Calculated properties

## FH3Tl4 (I4/mmm)
HSE results
ΔEf: 0.0 eV/atom

## Hg4SSe2Te (Pm)
r²SCAN results
ΔEf: -0.2 eV/atom

## rubidium platinum phosphide (Rb2PtP2) (Cmcm)
r²SCAN results
ΔEf: -0.7 eV/atom

## silver cadmium aluminum sulfide (AgCd2AlS4) (I-42m)
GGA-PBEsol results
ΔEf: -0.7 eV/atom

## Al2As4GaIn3P2 (P1)
r²SCAN results
ΔEf: -0.5 eV/atom

## high-pressure orthorhombic iron tetraphosphide
r²SCAN results
ΔEf: -0.3 eV/atom

## palladium nickel phosphide (PdNiP) (P-62m)
GGA-PBEsol results
ΔEf: -0.5 eV/atom

## Ta5Al intermetallic (Cmmm)
r2SCAN+D3(BJ)-ATM results
ΔEf: -0.1 eV/atom